DFT results

Rh (Fm-3m), interstitial O paired with Cl substituting for Rh, supercell with 108 lattice sites
functional: PBEsol on rescaled r²SCAN geometries
remark: not checked against measurements; the interaction reaches far, so further shells and periodic images may matter; only an order of magnitude, with no vibrational entropy
base-10 logarithm of the mass-action constant for pair formation at 100 °C (dilute solution, concentrations per host atom): 14.2
base-10 logarithm of the mass-action constant for pair formation at 400 °C (dilute solution, concentrations per host atom): 7.5

Mo (Im$\bar{3}$m, no. 229), H_i-O_i defect pair, supercell, N$_{sites}$ = 108
functional: r2SCAN meta-GGA
remark: not checked against measurements; only an order of magnitude, with no vibrational entropy
base-10 logarithm of the mass-action constant for pair formation at 100 °C (dilute solution, concentrations per host atom): 2.9
base-10 logarithm of the mass-action constant for pair formation at 400 °C (dilute solution, concentrations per host atom): 1.9

CuAl2 (I4/mcm), Ru-O pair (Ru on Cu's site and interstitial O), θ phase structure, 96-site supercell
functional: PBEsol on rescaled r²SCAN geometries
remark: not checked against measurements; may not be converged with the k-mesh; only an order of magnitude, with no vibrational entropy
base-10 logarithm of the mass-action constant for pair formation at 100 °C (dilute solution, concentrations per host atom): 3.0
base-10 logarithm of the mass-action constant for pair formation at 400 °C (dilute solution, concentrations per host atom): 2.4

Cu (Fm$\bar{3}$m, no. 225), substitutional Ni-P pair (both on Cu sites), supercell, N$_{sites}$ = 108
functional: PBEsol on rescaled r²SCAN geometries
remark: not checked against measurements; may not be converged with the k-mesh; only an order of magnitude, with no vibrational entropy
base-10 logarithm of the mass-action constant for pair formation at 100 °C (dilute solution, concentrations per host atom): 3.1
base-10 logarithm of the mass-action constant for pair formation at 400 °C (dilute solution, concentrations per host atom): 2.3